DFT results

| crystal | case | functional | remark | effective correlation energy U (charge -1) [eV] | effective correlation energy U (charge -2) [eV] |
|---|---|---|---|---|---|
| vacant As site close to the coherent, pseudomorphic In<sub>0.5</sub>Ga<sub>0.5</sub>P/GaAs(001) interface | 7.7 Å into the GaAs from interface 1, at a site bonded to 4 Ga | TASK | one site in one model; the defect moves or rebonds away from this site; not converged with the cell's size; the same calculation in HSE06 missed its lab check | 0.44 | -0.43 |